DFT results

trigonal La3Rh2AgIn3 (space group P31m, No. 157), neutral La vacancy (VLa), supercell of 27 atoms
functional: DFT-HSE06
density of states within about 0.4 eV of the Fermi energy: 0.520 states/eV per atom

monoclinic TiSiGe (space group Pm, No. 6)
functional: PET-OMat-S (machine-learned potential)
Voigt–Reuss–Hill shear modulus: 71.55 GPa
Young's modulus (Voigt–Reuss–Hill average): 176.8 GPa
mixing energy relative to TiSi2 and TiGe2 in the Cmcm structure: 27.56 meV atom⁻¹
ν_VRH: 0.236
longitudinal acoustic velocity (polycrystalline average): 6.218 km/s
transverse elastic wave velocity in the polycrystal: 3.656 km/s

tetragonal RhPt5Pd4(1 1 0) (space group P4/mmm, No. 123), 7.8 Å thin film
functional: r²SCAN+SOC
work function Φ: 5.31 eV

Ca2RuPt3Si4 (space group P-4m2), neutral Pt vacancy (5-fold site), 30-atom cell, from the pure elements
functional: r²SCAN+SOC
remark: doubtful: it includes the strain energy of another functional's geometry
E_f: 3.04 eV

tetragonal W3Se2 (space group I4/mmm, No. 139)
functional: HISS
calculated energy band gap: 0.00 eV

trigonal Fe2CoNi3 (space group P-3m1, No. 164)
functional: DFT-r2SCAN
total magnetic moment per atom: 1.55 μB/atom

tetragonal Ag7Cu3(1 1 0) (space group P4/mmm, No. 123), 8.1 Å thin film
functional: optB88-vdW
work function Φ: 4.37 eV

tetragonal KMoPO5Cl (space group P4/nmm, No. 129), Se-on-P substitution (SeP), 1/4 substitution
functional: DFT-HSE06
substitution energy: 6.28 eV

rhombohedral Sc4Zn3Al (space group R-3m, No. 166), neutral Zn antisite on the Sc site (ZnSc) (8-fold site), supercell of 32 atoms
functional: DFT-r2SCAN
average outward displacement of the defect's nearest neighbors: -0.089 Å
max. displacement of host atoms: 0.141 Å

YZr5N6 (space group C2/m)
functional: DFT-PBEsol
remark: without LO-TO splitting
ω_max(Γ): 538 1/cm

trigonal BaY2S3 (space group P-3m1, No. 164), Br-on-S substitution (BrS) (next to 3 Ba and 3 Y), 8.33% Br substitution
functional: DFT-PBEsol
density of states within about 0.4 eV of the Fermi energy: 0.385 states/eV per atom

orthorhombic Ca3RhCu(1 0 0) (space group Pmmn, No. 59), 12.6 Å thin film
functional: r²SCAN+SOC
remark: doubtful
density of states within about 0.2 eV of the Fermi energy: 0.557 states/eV per atom

2Ha-tantalum diselenide, Zr-on-Ta substitution (ZrTa), 1/8 substitution
functional: rVV10
substitution energy: -1.04 eV

tetragonal Fr2PtH2(1 0 0) (space group I4/mmm, No. 139), 8.8 Å thin film
functional: HISS
calculated Eg^dir: 1.645 eV

monoclinic Pd7In3(0 1 0) (space group C2/m, No. 12), 8.2 Å thin film
functional: DFT-PBEsol
work function Φ: 4.61 eV

Mn4AlGe (space group Pmc21), neutral Mn-on-Al antisite, 24-atom cell, from the pure elements
functional: DFT-PBEsol
remark: doubtful
E_f: 0.41 eV